First-principles data

With r2SCAN meta-GGA, we obtain for Cu2AgAu4 [Pbam] a Fermi-level DOS projected onto Cu 3d orbitals (per eV per Cu atom) of 0.097, a Fermi-level DOS projected onto Ag 4d orbitals (per eV per Ag atom) of 0.056 and a Fermi-level DOS projected onto Au 5d orbitals (per eV per Au atom) of 0.088. Calculations on HgAu4P10 [#160] with r2SCAN meta-GGA yield a Fermi-level DOS projected onto Au 5d orbitals (per eV per Au atom) of 0.35, a Fermi-level DOS projected onto Hg 5d orbitals (per eV per Hg atom) of 0.079 and a Fermi-level DOS projected onto P 3p orbitals (per eV per P atom) of 0.39. Calculations on NiFeLa [#74] with r2SCAN meta-GGA yield a Fermi-level DOS projected onto La 5d orbitals (per eV per La atom) of 0.63, a Fermi-level DOS projected onto La 4f orbitals (per eV per La atom) of 0.11, a Fermi-level DOS projected onto Ni 3d orbitals (per eV per Ni atom) of 0.44 and a Fermi-level DOS projected onto Fe 3d orbitals (per eV per Fe atom) of 0.77. With r2SCAN meta-GGA, we obtain for IrSrGeSi2 [#107] a Fermi-level DOS projected onto Sr 4d orbitals (per eV per Sr atom) of 0.24, a Fermi-level DOS projected onto Ir 5d orbitals (per eV per Ir atom) of 0.38, a Fermi-level DOS projected onto Ge 4s orbitals (per eV per Ge atom) of 0.031, a Fermi-level DOS projected onto Ge 4p orbitals (per eV per Ge atom) of 0.32 and a Fermi-level DOS projected onto Si 3p orbitals (per eV per Si atom) of 0.25.